With PET-OMAD-S+D3(BJ) (machine-learned potential), we obtain for Ag1 Al1 S2 in P3m1 (-0.8% isotropic strain within the (11-20) plane) a strain energy of 1.366 meV/atom and a mean in-plane stress (negative in compression) of -1.526 GPa.
Calculations on Hg2 Mg2 Se3 Te1 in P-4m2 (+0.8% isotropic strain within the (100) plane) with DFT (LDA) yield a strain energy of 0.803 meV/atom and a mean in-plane stress (negative in compression) of 0.580 GPa.
Calculations on Cd3 S2 Te4 Zn3 in P3m1 (applied [1-100]–[0001] shear of +1.12%) with PET-OMAD-S (machine-learned potential) yield a strain energy of 0.180 meV/atom and a shear stress τ of 0.184 GPa.
With PET-MAD-S 1.6 (machine-learned potential), we obtain for rhombohedral Al4C3 (under biaxial strain of -3% in the (10-10) plane, other dimensions fixed) a strain energy of 25.10 meV/atom and a mean in-plane stress (negative in compression) of -12.34 GPa.
With PET-OMat-S (machine-learned potential), we obtain for LiFeF6 in R-3 (+5.4% shear strain between [0001] and [11-20]) a strain energy of 2.094 meV/atom and a shear stress τ of 1.022 GPa.
Calculations on ordered HgSe0.75S0.25 in Amm2 (-4.5% uniaxial deformation along [010], cell otherwise fixed) with Stillinger-Weber (force field) yield a strain energy of 16.22 meV/atom and a uniaxial normal stress (compression negative) of -4.172 GPa.
With vdW-DF2, we obtain for Hf2SnSSe5 in Cm (+3% uniaxial strain along [010], other dimensions held) a strain energy of 6.872 meV/atom and a uniaxial normal stress (compression negative) of 2.570 GPa.
Calculations on Al1 As1 B2 P2 in I-4m2 (under biaxial strain of +3% in the (100) plane, other dimensions fixed) with DFT-PBEsol yield a strain energy of 25.49 meV/atom and a mean in-plane stress (negative in compression) of 8.578 GPa.
With MACE-MPA-0 (machine-learned potential), we obtain for Cd3 Mg3 Se2 Te4 in P3m1 (-0.5% isotropic strain within the (0001) plane) a strain energy of 0.333 meV/atom and a mean in-plane stress (negative in compression) of -0.324 GPa.
With r2SCAN+D3(BJ)+SOC, we obtain for ordered Si0.5Sn0.5 in P6_3mc (-0.5% isotropic strain within the (0001) plane) a strain energy of 0.662 meV/atom and a mean in-plane stress (negative in compression) of -0.796 GPa.
With DFT-r2SCAN, we obtain for cinnabar-type CdTe (+1% uniaxial deformation along [1-100], cell otherwise fixed) a strain energy of 0.621 meV/atom and a uniaxial normal stress (compression negative) of 0.635 GPa.
With MACE-MPA-0 (machine-learned potential), we obtain for EuGe2-type BaSi2 (-0.75% isotropic strain within the (11-20) plane) a strain energy of 0.783 meV/atom and a mean in-plane stress (negative in compression) of -0.658 GPa.